DFT results

crystal	space group	method	remark	result
Ta6RuRh	I4/mmm	r2SCAN	-	theoretical band gap 0.00 eV
Au3AgSr3	C2/m, monoclinic	r2SCAN	-	closest Ag–Au contact distance 2.75 Å; distance between nearest gold atoms 2.83 Å; closest Sr–Ag contact distance 3.22 Å; closest Sr–Au contact distance 3.24 Å
Mg4CuZn	I422	r2SCAN	-	R(450 nm) 82 %; R(550 nm) 84 %; R(633 nm) 86 %; R(650 nm) 86 %
U2BiCs3Se9	P-3m1, trigonal	r²SCAN+rVV10	-	D(EF) with spin-orbit interaction 0.18 per eV per atom
Mn3Sn(PO4)4	Pm	r²SCAN+U	-	splitting between the top valence band and the next same-spin band 1.27 eV
InHgBF4	C2/m, monoclinic	r²SCAN+rVV10 shifted to the HSE06 gap	-	refractive index extrapolated to infinite wavelength 2.38; high-frequency dielectric constant ε∞ 5.64; index of refraction at 589 nm 3.00; long-wavelength Δn 0.780; birefringence (λ = 589 nm) 1.700; direct absorption onset at α = 1 μm⁻¹ 2.18 eV
C8H3Cl3N2O2	P-1, triclinic	r²SCAN+rVV10	-	electron effective mass for density of states calculations 5.6 m_0; Nc at 300 K 3.4e+20 cm⁻³; CB1–CB2 separation 0.02 eV; hole effective mass 2.8 m_0; density of states effective mass of holes 3.7 m_0; 300 K effective density of valence-band states NV 1.8e+20 cm⁻³
C12H12N4S2	P21/c, monoclinic	HSE06	-	theoretical smallest direct gap 3.89 eV; theoretical Eg (with SOC) 3.80 eV
ordered Ba0.75Ca0.25	P2/m, monoclinic	r2SCAN	-	theoretical band gap 0.00 eV
CaGe3Cl8	Cm, monoclinic	r²SCAN+rVV10	-	per-atom electron population of the occupied Ge(4s) states 1.9; VBM-referenced center of mass of the occupied Ge 4s partial DOS -6.08 eV; per-atom electron population of the occupied Ge(4p) states 1.5; per-atom electron population of the occupied Cl(3p) states 5.5; VBM-referenced center of mass of the occupied Cl 3p partial DOS -2.87 eV
ordered CsCd0.5Zn0.5F3	Fm-3m, cubic	HSE06	-	theoretical smallest direct gap 5.75 eV; theoretical Eg (with SOC) 5.75 eV
TaLi2O3	Immm, orthorhombic	r2SCAN	-	R(450 nm) 28 %; R(550 nm) 35 %; R(633 nm) 35 %; R(650 nm) 35 %
PuCe2Rb3S6	C2/m, monoclinic	r²SCAN+rVV10	-	energy separation between the spin-up and spin-down valence band maxima 2.13 eV; opposite-spin CBM relative to the overall CBM 0.62 eV
Ga2Ta2Hf	P4/mbm, tetragonal	r2SCAN	-	unscreened plasma frequency 4.34 eV; vF,rms 4.93 ×10⁵ m/s; bulk resistivity × electron mean free path 13.4 ×10⁻¹⁶ Ω m²; plasma frequency along the direction where it is lowest 3.28 eV; maximum plasma frequency 5.91 eV; product of bulk resistivity and mean free path (ρ0λ) along the optimal axis 7.36 ×10⁻¹⁶ Ω m²
Ga3FeY3Ge2	P-62m, hexagonal	r2SCAN	-	mean Bader atomic volume of yttrium 15.8 Å³; mean Bader atomic volume of iron 16.9 Å³; mean Bader atomic volume of gallium 19.2 Å³; mean Bader atomic volume of germanium 26.5 Å³
W2CuErO8	P-1, triclinic	r2SCAN	4f levels left out	hull distance 23 meV per atom; crystal density 7.94 g/cm^3; formation energy with SOC -2.448 eV per atom
CrGaMg2N4	Pmn21, orthorhombic	r2SCAN	-	single-crystal elastic constant C44 76.4 GPa; single-crystal elastic constant C55 70.6 GPa; single-crystal elastic constant C66 51.8 GPa
K2Mg3GeAs4	C222	r²SCAN+rVV10	-	formation energy from the elements -0.64 eV per atom
Sn2Au2Sr	C2/m, monoclinic	r2SCAN	-	unscreened plasma frequency 5.53 eV; vF,rms 8.83 ×10⁵ m/s; bulk resistivity × electron mean free path 14.7 ×10⁻¹⁶ Ω m²; plasma frequency along the direction where it is lowest 5.28 eV; maximum plasma frequency 5.86 eV; product of bulk resistivity and mean free path (ρ0λ) along the optimal axis 13.7 ×10⁻¹⁶ Ω m²
AgTlF3	Pm-3m, cubic	r2SCAN	-	closest Ag–F contact distance 2.17 Å; closest Tl–F contact distance 3.07 Å
Zn10Au3Ag3	P-62m, hexagonal	r2SCAN	-	absorption cross section per particle volume (C_abs/V) for a small sphere immersed in water, 400 to 700 nm 9.0 μm²/μm³; absorption cross section per particle volume (C_abs/V) for a small sphere immersed in water, 700 to 1350 nm 2.0 μm²/μm³
AuCu2Si	Pmm2, orthorhombic	r2SCAN	-	theoretical band gap 0.00 eV
C7H14O2Cl2	P1	r²SCAN+rVV10	-	single-crystal elastic constant C11 32.6 GPa; single-crystal elastic constant C12 6.7 GPa; single-crystal elastic constant C13 11.8 GPa; single-crystal elastic constant C22 19.6 GPa; single-crystal elastic constant C23 14.3 GPa; single-crystal elastic constant C33 43.2 GPa
SrY3Co	Pm-3m	r2SCAN	-	partial DOS of Sr 4d states at EF per eV and Sr atom 1.04; partial DOS of Y 4d states at EF per eV and Y atom 0.96; partial DOS of Co 3d states at EF per eV and Co atom 0.23
Mg4ScBa	F-43m, cubic	r2SCAN	-	unscreened free-electron (Drude) plasma energy 3.14 eV; position of the lowest plasmon resonance 9.89 eV; αs (opaque sample) 37 %; visible transmittance T_vis at a film thickness of 10 nm 23 %; mean interband ε″ (800–2500 nm) 41
CsMnF4·2H2O	C2/c, monoclinic	r²SCAN+U	-	local magnetic moment on Mn 3.30 μB
AgPd4Ca2As3	P-4m2, tetragonal	r2SCAN	-	unscreened plasma frequency 4.04 eV; vF,rms 4.87 ×10⁵ m/s; bulk resistivity × electron mean free path 15.2 ×10⁻¹⁶ Ω m²; plasma frequency along the direction where it is lowest 3.80 eV; maximum plasma frequency 4.16 eV; product of bulk resistivity and mean free path (ρ0λ) along the optimal axis 14.4 ×10⁻¹⁶ Ω m²
TiZr2Te4	C2/m, monoclinic	r²SCAN+rVV10	-	N(EF) 0.51 per eV per atom
AlYbPO	Pmc21, orthorhombic	r2SCAN	-	per-atom electron population of the occupied Yb(5d) states 1.2; VBM-referenced center of mass of the occupied Yb 5d partial DOS -5.49 eV; per-atom electron population of the occupied Yb(4f) states 13.8; VBM-referenced center of mass of the occupied Yb 4f partial DOS -0.18 eV; per-atom electron population of the occupied Al(3p) states 1.2; VBM-referenced center of mass of the occupied Al 3p partial DOS -6.73 eV
Rb3B6O10Cl	R3m	r2SCAN	-	VB1–VB2 splitting 0.02 eV
UCrLaO6	P-31c, trigonal	r²SCAN+U	-	closest Cr–O contact distance 2.00 Å; closest U–O contact distance 2.08 Å; closest La–O contact distance 2.45 Å
In6AgY	Cmmm, orthorhombic	r2SCAN	-	mean Bader atomic volume of yttrium 17.7 Å³; mean Bader atomic volume of silver 23.2 Å³; mean Bader atomic volume of indium 26.0 Å³